Calculations on an isolated sheet of HfSe<sub>6</sub>Sn<sub>2</sub> (C2/m, no. 12) (1-layer-thick film) with optB88-vdW yield a hole mass (harmonic mean over directions) of 0.290 m_e.

Calculations on a (100) slab of O'3-NaNiO<sub>2</sub> (slab thickness = 5.0 Å) with DFT-PBEsol yield an ionization potential of 6.47 eV.

With DFT-PBEsol, we obtain for an As-on-Ge substitution (next to 1 Ge and 3 Si) in GeSi<sub>2</sub> (P1, no. 1) (1 of 8 replaced) a lattice constant a of 3.895 Å, a lattice constant b of 6.739 Å, a lattice constant c of 10.26 Å, a mean distance from the doped site to its 4 nearest neighbours of 2.446 Å and a change in volume per atom of -0.284 %.

Calculations on B<sub>2</sub>CrMo (I4<sub>1</sub>md, no. 109) with SevenNet-0 (machine-learned potential) yield a bulk modulus of 297 GPa.